Calculated properties

a-InGaZnO4 (cooling rate 270 K/ps), O vacancy holding one H (charge 0; with one electron trapped on metals) / r2SCAN meta-GGA (remark: not checked against measurements; a learned potential made the glass; such forms are almost never the stable ones; some sites may ionize in a larger cell; some sites aren't minima in HSE06) / average overall EPR linewidth (standard deviation) from In, Ga and H hyperfine interactions for 11 sites 432.3 mT / σ of the entire EPR pattern (In, Ga and H hfs), min of 11 sites 103.5 mT / SD of the complete ESR hyperfine pattern from In, Ga and H (maximum of 11 sites) 729.2 mT / 1σ spread over 11 sites in the rms width of the full EPR spectrum due to In, Ga and H hyperfine splittings 207.5 mT
amorphous oxide with a metal composition of In:Ga:Zn = 2:1:3, O vacancy (charge +1; the missing O was bonded to 2 In and 2 Zn; nearest metals In at 1.9 Å, Zn at 2.1 Å, In at 2.4 Å, Zn at 2.5 Å and Zn at 3.5 Å) / HSE06 on r²SCAN geometries (remark: not checked against measurements; a learned potential made the glass; this form is never the stable one in HSE06) / overall ESR hyperfine broadening from In, Ga and H nuclei (standard deviation σ) 338.6 mT / RMS field spread σB of the whole In, Ga and H EPR hyperfine pattern about its center of gravity (largest single-nucleus contribution excluded) 9.2 mT / spin participation ratio (as a fraction of a cell of about 160 atoms) 0.041
amorphous Ga-Zn oxide (Ga:Zn = 1:1), O vacancy holding one H (charge 0; as H on metal; the missing O was bonded to 1 Ga and 3 Zn; nearest metals Zn at 1.7 Å, Zn at 2.0 Å, Ga at 2.2 Å, Zn at 2.7 Å and Ga at 3.3 Å) / LAK on r²SCAN geometries (remark: not checked against measurements; a learned potential made the glass; this form is never the stable one in HSE06) / overall ESR hyperfine broadening from In, Ga and H nuclei (standard deviation σ) 60.5 mT / RMS field spread σB of the whole In, Ga and H EPR hyperfine pattern about its center of gravity (largest single-nucleus contribution excluded) 2.8 mT / spin participation ratio (as a fraction of a cell of about 160 atoms) 0.039
amorphous gallium zinc oxide with an atomic Ga:Zn ratio of 2:1, O vacancy (charge +1; the missing O was bonded to 3 Ga; nearest metals Ga at 1.8 Å, Ga at 1.9 Å, Ga at 2.7 Å, Ga at 3.4 Å and Zn at 3.4 Å) / r2SCAN meta-GGA (remark: not checked against measurements; a learned potential made the glass; this form is never the stable one in HSE06) / overall ESR hyperfine broadening from In, Ga and H nuclei (standard deviation σ) 71.0 mT / RMS field spread σB of the whole In, Ga and H EPR hyperfine pattern about its center of gravity (largest single-nucleus contribution excluded) 45.3 mT / spin participation ratio (as a fraction of a cell of about 170 atoms) 0.049
amorphous Ga2O3 (a-Ga2O3), O vacancy (charge +1; the missing O was bonded to 3 Ga; nearest metals Ga at 1.7 Å, Ga at 2.0 Å, Ga at 2.3 Å, Ga at 3.3 Å and Ga at 3.3 Å) / HSE06 on r²SCAN geometries (remark: not checked against measurements; a learned potential made the glass; this form is never the stable one in HSE06) / overall ESR hyperfine broadening from In, Ga and H nuclei (standard deviation σ) 69.2 mT / RMS field spread σB of the whole In, Ga and H EPR hyperfine pattern about its center of gravity (largest single-nucleus contribution excluded) 25.9 mT / spin participation ratio (as a fraction of a cell of about 180 atoms) 0.039
amorphous gallium zinc oxide with an atomic Ga:Zn ratio of 5:1, O vacancy holding one H (charge 0; with one electron trapped on metals) / LAK on r²SCAN geometries (remark: not checked against measurements; a learned potential made the glass; such forms are almost never the stable ones; some sites may ionize in a larger cell; some sites aren't minima in HSE06) / average overall EPR linewidth (standard deviation) from In, Ga and H hyperfine interactions for 21 sites 96.9 mT / σ of the entire EPR pattern (In, Ga and H hfs), min of 21 sites 43.5 mT / SD of the complete ESR hyperfine pattern from In, Ga and H (maximum of 21 sites) 201.2 mT / 1σ spread over 21 sites in the rms width of the full EPR spectrum due to In, Ga and H hyperfine splittings 46.3 mT
amorphous indium gallium oxide with an atomic In:Ga ratio of 1:1, O vacancy holding two H (charge +1; as H2; the missing O was bonded to 1 In and 2 Ga; nearest metals Ga at 1.8 Å, In at 2.1 Å, Ga at 3.0 Å, Ga at 3.0 Å and Ga at 3.2 Å) / r2SCAN meta-GGA (remark: not checked against measurements; a learned potential made the glass; it may ionize in a larger cell; this form is never the stable one in HSE06) / overall ESR hyperfine broadening from In, Ga and H nuclei (standard deviation σ) 144.4 mT / RMS field spread σB of the whole In, Ga and H EPR hyperfine pattern about its center of gravity (largest single-nucleus contribution excluded) 80.3 mT / spin participation ratio (as a fraction of a cell of about 180 atoms) 0.046
amorphous indium zinc oxide with an atomic In:Zn ratio of 1:5, interstitial H (charge 0; as H on metal; nearest metals Zn at 1.7 Å, Zn at 1.8 Å, Zn at 2.1 Å, Zn at 3.0 Å and Zn at 3.1 Å) / r2SCAN meta-GGA (remark: not checked against measurements; a learned potential made the glass; the structure isn't a minimum in HSE06; this form is never the stable one in HSE06) / overall ESR hyperfine broadening from In, Ga and H nuclei (standard deviation σ) 8.3 mT / RMS field spread σB of the whole In, Ga and H EPR hyperfine pattern about its center of gravity (largest single-nucleus contribution excluded) 2.3 mT / spin participation ratio (as a fraction of a cell of about 150 atoms) 0.086
amorphous oxide with a metal composition of In:Ga:Zn = 1:1:2, O vacancy (charge +1; the missing O was bonded to 3 In and 1 Zn; nearest metals In at 2.0 Å, Zn at 2.0 Å, In at 2.4 Å, In at 2.8 Å and Zn at 3.7 Å) / HSE06 on r²SCAN geometries (remark: not checked against measurements; a learned potential made the glass; this form is never the stable one in HSE06) / overall ESR hyperfine broadening from In, Ga and H nuclei (standard deviation σ) 260.2 mT / RMS field spread σB of the whole In, Ga and H EPR hyperfine pattern about its center of gravity (largest single-nucleus contribution excluded) 37.9 mT / spin participation ratio (as a fraction of a cell of about 160 atoms) 0.060
amorphous oxide with a metal composition of In:Ga:Zn = 1:1:4, O vacancy (charge +1; the missing O was bonded to 2 In and 2 Zn; nearest metals In at 1.7 Å, Zn at 2.0 Å, Zn at 2.3 Å, Ga at 3.0 Å and In at 3.1 Å) / r2SCAN meta-GGA (remark: not checked against measurements; a learned potential made the glass; this form is never the stable one in HSE06) / overall ESR hyperfine broadening from In, Ga and H nuclei (standard deviation σ) 239.6 mT / RMS field spread σB of the whole In, Ga and H EPR hyperfine pattern about its center of gravity (largest single-nucleus contribution excluded) 10.0 mT / spin participation ratio (as a fraction of a cell of about 160 atoms) 0.071
amorphous In-Ga-Zn oxide (In:Ga:Zn = 1:3:6), O vacancy (charge +1; the missing O was bonded to 1 Ga and 3 Zn; nearest metals Ga at 1.8 Å, Zn at 1.9 Å, Zn at 2.1 Å, Zn at 2.6 Å and Ga at 3.1 Å) / LAK on r²SCAN geometries (remark: not checked against measurements; a learned potential made the glass; this form is never the stable one in HSE06) / overall ESR hyperfine broadening from In, Ga and H nuclei (standard deviation σ) 23.9 mT / RMS field spread σB of the whole In, Ga and H EPR hyperfine pattern about its center of gravity (largest single-nucleus contribution excluded) 9.8 mT / spin participation ratio (as a fraction of a cell of about 150 atoms) 0.067
amorphous oxide with a metal composition of In:Ga:Zn = 3:1:2, O vacancy (charge +1) / LAK on r²SCAN geometries (remark: not checked against measurements; a learned potential made the glass; such forms are almost never the stable ones; most sites may ionize in a larger cell; some sites aren't minima in HSE06) / average overall EPR linewidth (standard deviation) from In, Ga and H hyperfine interactions for 17 sites 232.8 mT / σ of the entire EPR pattern (In, Ga and H hfs), min of 17 sites 22.7 mT / SD of the complete ESR hyperfine pattern from In, Ga and H (maximum of 17 sites) 609.4 mT / 1σ spread over 17 sites in the rms width of the full EPR spectrum due to In, Ga and H hyperfine splittings 172.8 mT
amorphous In2O3 (a-In2O3), O vacancy (charge +1; the missing O was bonded to 4 In; nearest metals In at 1.9 Å, In at 2.2 Å, In at 2.2 Å, In at 2.7 Å and In at 4.0 Å) / HSE06 on r²SCAN geometries (remark: not checked against measurements; a learned potential made the glass; it may ionize in a larger cell; this form is never the stable one in HSE06) / overall ESR hyperfine broadening from In, Ga and H nuclei (standard deviation σ) 386.5 mT / RMS field spread σB of the whole In, Ga and H EPR hyperfine pattern about its center of gravity (largest single-nucleus contribution excluded) 28.9 mT / spin participation ratio (as a fraction of a cell of about 180 atoms) 0.037
amorphous oxide with a metal composition of In:Ga:Zn = 5:1:6, O vacancy (charge +1; the missing O was bonded to 1 In, 1 Ga and 2 Zn; nearest metals Ga at 1.7 Å, Zn at 1.8 Å, Zn at 2.0 Å, In at 2.6 Å and Zn at 3.3 Å) / r2SCAN meta-GGA (remark: not checked against measurements; a learned potential made the glass; this form is never the stable one in HSE06) / overall ESR hyperfine broadening from In, Ga and H nuclei (standard deviation σ) 24.0 mT / RMS field spread σB of the whole In, Ga and H EPR hyperfine pattern about its center of gravity (largest single-nucleus contribution excluded) 6.6 mT / spin participation ratio (as a fraction of a cell of about 160 atoms) 0.083
amorphous oxide with a metal composition of In:Ga:Zn = 1:3:2, O vacancy (charge +1; the missing O was bonded to 2 In, 1 Ga and 1 Zn; nearest metals In at 2.0 Å, In at 2.0 Å, Ga at 2.2 Å, Zn at 2.5 Å and Zn at 3.6 Å) / r2SCAN meta-GGA (remark: not checked against measurements; a learned potential made the glass; this form is never the stable one in HSE06) / overall ESR hyperfine broadening from In, Ga and H nuclei (standard deviation σ) 411.6 mT / RMS field spread σB of the whole In, Ga and H EPR hyperfine pattern about its center of gravity (largest single-nucleus contribution excluded) 105.4 mT / spin participation ratio (as a fraction of a cell of about 170 atoms) 0.047
amorphous In-Ga-Zn oxide (In:Ga:Zn = 2:3:1), O vacancy (charge +1; the missing O was bonded to 2 Ga and 1 Zn; nearest metals Ga at 1.8 Å, Zn at 2.0 Å, In at 2.5 Å, Ga at 3.0 Å and Zn at 3.2 Å) / HSE06 on r²SCAN geometries (remark: not checked against measurements; a learned potential made the glass; it may ionize in a larger cell; this form is never the stable one in HSE06) / overall ESR hyperfine broadening from In, Ga and H nuclei (standard deviation σ) 91.0 mT / RMS field spread σB of the whole In, Ga and H EPR hyperfine pattern about its center of gravity (largest single-nucleus contribution excluded) 29.0 mT / spin participation ratio (as a fraction of a cell of about 170 atoms) 0.033
amorphous gallium zinc oxide with an atomic Ga:Zn ratio of 1:5, O vacancy (charge +1; the missing O was bonded to 4 Zn; nearest metals Zn at 1.8 Å, Zn at 2.1 Å, Zn at 2.3 Å, Zn at 2.5 Å and Zn at 3.4 Å) / HSE06 on r²SCAN geometries (remark: not checked against measurements; a learned potential made the glass; this form is never the stable one in HSE06) / overall ESR hyperfine broadening from In, Ga and H nuclei (standard deviation σ) 1.6 mT / RMS field spread σB of the whole In, Ga and H EPR hyperfine pattern about its center of gravity (largest single-nucleus contribution excluded) 0.5 mT / spin participation ratio (as a fraction of a cell of about 150 atoms) 0.067
amorphous indium gallium oxide with an atomic In:Ga ratio of 1:5, O vacancy holding one H (charge 0; as H on metal; the missing O was bonded to 3 Ga; nearest metals Ga at 1.9 Å, Ga at 1.9 Å, Ga at 2.0 Å, Ga at 3.1 Å and Ga at 3.6 Å) / r2SCAN meta-GGA (remark: not checked against measurements; a learned potential made the glass; this form is never the stable one in HSE06) / overall ESR hyperfine broadening from In, Ga and H nuclei (standard deviation σ) 154.7 mT / RMS field spread σB of the whole In, Ga and H EPR hyperfine pattern about its center of gravity (largest single-nucleus contribution excluded) 9.7 mT / spin participation ratio (as a fraction of a cell of about 180 atoms) 0.019
amorphous indium gallium oxide with an atomic In:Ga ratio of 3:1, O vacancy (charge +1; the missing O was bonded to 1 In and 2 Ga; nearest metals Ga at 1.7 Å, Ga at 2.2 Å, In at 2.2 Å, In at 3.2 Å and Ga at 3.2 Å) / r2SCAN meta-GGA (remark: not checked against measurements; a learned potential made the glass; this form is never the stable one in HSE06) / overall ESR hyperfine broadening from In, Ga and H nuclei (standard deviation σ) 73.6 mT / RMS field spread σB of the whole In, Ga and H EPR hyperfine pattern about its center of gravity (largest single-nucleus contribution excluded) 35.9 mT / spin participation ratio (as a fraction of a cell of about 180 atoms) 0.045
amorphous indium zinc oxide with an atomic In:Zn ratio of 1:2, interstitial H (charge 0; as H on metal; nearest metals Zn at 1.8 Å, Zn at 2.0 Å, In at 2.2 Å, Zn at 3.1 Å and Zn at 3.1 Å) / LAK on r²SCAN geometries (remark: not checked against measurements; a learned potential made the glass; the structure isn't a minimum in HSE06; this form is never the stable one in HSE06) / overall ESR hyperfine broadening from In, Ga and H nuclei (standard deviation σ) 19.9 mT / RMS field spread σB of the whole In, Ga and H EPR hyperfine pattern about its center of gravity (largest single-nucleus contribution excluded) 12.0 mT / spin participation ratio (as a fraction of a cell of about 160 atoms) 0.059
amorphous oxide with a metal composition of In:Ga:Zn = 1:2:1, O vacancy (charge +1; the missing O was bonded to 2 Ga and 1 Zn; nearest metals Ga at 1.6 Å, Zn at 2.6 Å, Ga at 2.7 Å, Ga at 2.9 Å and Ga at 3.1 Å) / r2SCAN meta-GGA (remark: not checked against measurements; a learned potential made the glass; this form is never the stable one in HSE06) / overall ESR hyperfine broadening from In, Ga and H nuclei (standard deviation σ) 125.7 mT / RMS field spread σB of the whole In, Ga and H EPR hyperfine pattern about its center of gravity (largest single-nucleus contribution excluded) 10.3 mT / spin participation ratio (as a fraction of a cell of about 170 atoms) 0.025
amorphous oxide with a metal composition of In:Ga:Zn = 1:4:1, O vacancy (charge +1; the missing O was bonded to 3 Ga and 1 Zn; nearest metals Ga at 1.7 Å, Ga at 2.0 Å, Ga at 2.4 Å, Zn at 2.6 Å and Ga at 3.6 Å) / LAK on r²SCAN geometries (remark: not checked against measurements; a learned potential made the glass; this form is never the stable one in HSE06) / overall ESR hyperfine broadening from In, Ga and H nuclei (standard deviation σ) 74.9 mT / RMS field spread σB of the whole In, Ga and H EPR hyperfine pattern about its center of gravity (largest single-nucleus contribution excluded) 20.1 mT / spin participation ratio (as a fraction of a cell of about 170 atoms) 0.040
amorphous oxide with a metal composition of In:Ga:Zn = 3:1:1, O vacancy (charge +1; the missing O was bonded to 2 In and 1 Ga; nearest metals Ga at 1.9 Å, In at 2.2 Å, In at 2.6 Å, In at 3.5 Å and In at 3.7 Å) / LAK on r²SCAN geometries (remark: not checked against measurements; a learned potential made the glass; it may ionize in a larger cell; this form is never the stable one in HSE06) / overall ESR hyperfine broadening from In, Ga and H nuclei (standard deviation σ) 110.1 mT / RMS field spread σB of the whole In, Ga and H EPR hyperfine pattern about its center of gravity (largest single-nucleus contribution excluded) 47.7 mT / spin participation ratio (as a fraction of a cell of about 170 atoms) 0.051
amorphous In-Ga oxide (In:Ga = 2:1), O vacancy (charge +1; the missing O was bonded to 2 In and 1 Ga; nearest metals In at 1.8 Å, In at 2.1 Å, Ga at 2.6 Å, Ga at 3.2 Å and Ga at 3.4 Å) / LAK on r²SCAN geometries (remark: not checked against measurements; a learned potential made the glass; this form is never the stable one in HSE06) / overall ESR hyperfine broadening from In, Ga and H nuclei (standard deviation σ) 437.5 mT / RMS field spread σB of the whole In, Ga and H EPR hyperfine pattern about its center of gravity (largest single-nucleus contribution excluded) 40.7 mT / spin participation ratio (as a fraction of a cell of about 180 atoms) 0.034